DFT results

Task: estimate the GGA-PBEsol result for monoclinic PdNiSn (P2<sub>1</sub>/m, no. 11).
Answer: density of states within about 0.2 eV of the Fermi level 0.421 states/eV per atom, shear modulus (Hill average) 44.03 GPa, Young's modulus (Hill average) 120.3 GPa, Poisson's ratio (Hill average) 0.366, longitudinal speed of sound in a polycrystal 4.499 km/s and transverse speed of sound in a polycrystal 2.069 km/s

Q: What does LDA give for a (10-10)-oriented film of Ti<sub>6</sub>Bi<sub>2</sub>P (thickness ≈ 12 Å, indices referred to the ordered cell, Sc substituted for the outermost Ti)?
A: The density of states within about 0.2 eV of the Fermi level is 1.001 states/eV per atom and the largest spin moment on one atom is 0.001 μB.

Q: What does AM05 give for the (11-20) surface plane of rhombohedral CoNiCu<sub>3</sub> (R3m, no. 160) (7.4 Å thick)?
A: The density of states within about 0.2 eV of the Fermi level is 0.914 states/eV per atom, the spin polarisation near the Fermi level is -56.84 % and the largest spin moment on one atom is 1.822 μB.

Task: estimate the vdW-DF2 result for the (010) surface plane of orthorhombic ZrRhGe (Pnma, no. 62) (8.0 Å thick).
Answer: density of states within about 0.2 eV of the Fermi level 0.703 states/eV per atom

Task: estimate the r²SCAN result for trigonal TiNbMo (P3m1, no. 156).
Answer: density of states within about 0.2 eV of the Fermi level 1.106 states/eV per atom and mean Fermi velocity 3.398 10⁵ m/s

Task: estimate the r2SCAN+rVV10 result for tetragonal MnFe<sub>4</sub>Ni<sub>5</sub> (P4/m, no. 83).
Answer: density of states within about 0.2 eV of the Fermi level 0.605 states/eV per atom, spin polarisation near the Fermi level -47.37 % and largest spin moment on one atom 3.627 μB

Q: What does GGA-PBEsol give for the (001) surface of Sc2ZnN (Cmcm) (13.3 Å film)?
A: The density of states within about 0.2 eV of the Fermi level is 0.691 states/eV per atom.

Q: What does r2SCAN+SOC give for the (001) surface of BaMgAg (Pnma) (4.5 Å film)?
A: The density of states within about 0.2 eV of the Fermi level is 0.863 states/eV per atom.

Task: estimate the AM05 result for the (100) surface plane of tetragonal LaAuZn<sub>2</sub>Ge (I4mm, no. 107) (8.5 Å thick).
Answer: density of states within about 0.2 eV of the Fermi level 0.491 states/eV per atom

Q: What does HSEsol+SOC give for the (101) surface plane of tetragonal MgTaN<sub>2</sub> (I4<sub>1</sub>/amd, no. 141) (7.7 Å thick)?
A: The density of states within about 0.2 eV of the Fermi level is 0.114 states/eV per atom.

Task: estimate the r²SCAN result for the (110) surface of Si2C (I41/amd) (6.9 Å film).
Answer: density of states within about 0.2 eV of the Fermi level 0.178 states/eV per atom

Q: What does LDA give for the (001) surface plane of orthorhombic yttrium nickelate perovskite (7.7 Å thick)?
A: The density of states within about 0.2 eV of the Fermi level is 0.419 states/eV per atom, the spin polarisation near the Fermi level is -15.89 % and the largest spin moment on one atom is 0.710 μB.

Q: What does TM give for monoclinic SrRhBi (P2<sub>1</sub>/m, no. 11)?
A: The density of states within about 0.2 eV of the Fermi level is 0.498 states/eV per atom.

Q: What does PBEsol+SOC give for SmRu2Si2 (I4/mmm)?
A: The density of states within about 0.2 eV of the Fermi level is 2.120 states/eV per atom, the largest spin moment on one atom is 5.297 μB and the largest orbital moment on one atom, in size is 1.951 μB.

Task: estimate the HSE result for the (010) surface of Au3Sn2Bi (P21/m) (6.3 Å film) (remark: doubtful).
Answer: density of states within about 0.2 eV of the Fermi level 0.355 states/eV per atom

Task: estimate the mBEEF result for tetragonal Fe<sub>2</sub>IrAl<sub>3</sub> (P4/mmm, no. 123).
Answer: density of states within about 0.2 eV of the Fermi level 0.660 states/eV per atom, spin polarisation near the Fermi level -65.29 % and largest spin moment on one atom 0.511 μB